Task: estimate the transition-state theory on r2SCAN+rVV10 result for Mo(CO)6 adsorbed on (110)-oriented W with a (2×1) superstructure of O in threefold hollows (one O per two surface W atoms) (surface cell area 1.13 nm², p = 10 Pa) (remark: not checked against measurements; a bond of the adsorbed molecule is much longer than in the gas).
Answer: base-10 logarithm of the equilibrium fractional coverage of the intact adsorbate at 250 °C, without reactions -4.5

Q: What does transition-state theory on r2SCAN+rVV10 give for (ethylcyclopentadienyl)(pyrrolyl)ruthenium adsorbed on a full inhibitor layer of (dimethylamino)trimethylsilane (bound by SiMe3(NMe2) + H* → SiC3H9* + C2H7N; 2.8 per nm²) on a-SiO2 (4.1 OH/nm²) (surface cell area 1.45 nm², p = 10 Pa) (remark: not checked against measurements; one patch of a glass that a learned potential made; the slab has a lower form; with estimated vibrations)?
A: The base-10 logarithm of the equilibrium fractional coverage of the intact adsorbate at 250 °C, without reactions is -8.9.

Task: estimate the transition-state theory on optB88-vdW//r2SCAN+rVV10 result for diethylzinc adsorbed on a full inhibitor layer of butanethiol (bound by BuSH + OH* → C4H9S* + H2O; 3.3 per nm²) on a-HfO2 (6.7 OH/nm²) (surface cell area 1.19 nm², p = 10 Pa) (remark: not checked against measurements; one patch of a glass that a learned potential made; with estimated vibrations).
Answer: base-10 logarithm of the equilibrium fractional coverage of the intact adsorbate at 250 °C, without reactions -7.4

Q: What does transition-state theory on optB88-vdW//r2SCAN+rVV10 give for tricarbonyl(trimethylenemethane)ruthenium adsorbed on a full inhibitor layer of (dimethylamino)trimethylsilane (bound by SiMe3(NMe2) → SiC3H9* + C2H6N*; 1.1 per nm²) on (110)-oriented Mo with a (2×1) superstructure of O in threefold hollows (one O per two surface Mo atoms) (surface cell area 1.82 nm², p = 10 Pa) (remark: not checked against measurements; with estimated vibrations)?
A: The base-10 logarithm of the equilibrium fractional coverage of the intact adsorbate at 250 °C, without reactions is -6.8.

Q: What does transition-state theory on rev-vdW-DF2//r2SCAN+rVV10 give for Si(NCO)4 adsorbed on pristine Ru(0001) (surface cell area 1.01 nm², p = 10 Pa) (remark: this method missed its lab check on desorption)?
A: The base-10 logarithm of the equilibrium fractional coverage of the intact adsorbate at 250 °C, without reactions is 0.0.

Q: What does transition-state theory on r2SCAN+rVV10 give for (benzene)(1,3-cyclohexadiene)ruthenium adsorbed on a full inhibitor layer of aniline (bound by aniline → C6H6N* + ½ H2; 5.4 per nm²), less one molecule per cell, on bare Cu(111) (1.48 nm² cell, gas at 10 Pa) (remark: not checked against measurements; with estimated vibrations)?
A: The base-10 logarithm of the equilibrium fractional coverage of the intact adsorbate at 250 °C, without reactions is -8.2.

Task: estimate the transition-state theory on r2SCAN+rVV10 result for WOCl4 adsorbed on a full inhibitor layer of aniline (bound by aniline → C6H6N* + ½ H2; 4.5 per nm²), less one molecule per cell, on bare TiN(100) (1.78 nm² cell, gas at 10 Pa) (remark: not checked against measurements; with estimated vibrations).
Answer: base-10 logarithm of the equilibrium fractional coverage of the intact adsorbate at 400 °C, without reactions 0.0

Task: estimate the transition-state theory on rev-vdW-DF2//r2SCAN+rVV10 result for MoCl5 adsorbed on a full inhibitor layer of pinacolborane (bound by HBpin + H* → BC6H12O2* + H2; 2.7 per nm²), less one molecule per cell, on a-Al2O3 (7.2 OH/nm²) (surface cell area 1.11 nm², p = 10 Pa) (remark: not checked against measurements; one patch of a glass that a learned potential made; the slab has a lower form; with estimated vibrations).
Answer: base-10 logarithm of the equilibrium fractional coverage of the intact adsorbate at 400 °C, without reactions -7.3